Calculated properties

* CoFe3 (Cmmm, #65): PBEsol unit-cell parameter a 2.785 Å, b 3.963 Å, lattice constant c 7.931 Å, crystal density 8.594 g cm⁻³, average nearest-neighbour interatomic distance 2.415 Å, minimum first-shell distance around Fe 2.413 Å
* Fe2Ga3Al3 (P2/m), +1.5% biaxial strain in the (001) plane: LDA computed minimum direct band gap 0.603 eV
* GeN4Si2 (Pm, #6), (100)-plane biaxial strain: -1.2%: PET-OMAD-S (machine-learned potential) V/N 10.9 A^3/atom
* Ge3Se3SnTe (Pm, #6), shear strain of +3.6% between the [100] and [010] directions: SCAN (remark: doubtful) electron effective mass 0.23 m₀